Computed values

Ga2B2N3P in P3m1, on the lattice of Al2B2N3P; r²SCAN+D3(BJ); calculated band gap 0.00 eV